- amorphous germanium-antimony-selenium (22 at.% Ge, 39 at.% Sb and 39 at.% Se): r²SCAN+rVV10 (remark: a learned potential made the glass; its conductivities tend to be high) Cahill-Pohl lower limit to the thermal conductivity at 300 K 0.30 W/m·K, high-temperature limit of the Cahill-Pohl minimum thermal conductivity 0.31 W/m·K, longitudinal wave velocity 2.52 km s⁻¹, transverse elastic wave velocity 1.39 km s⁻¹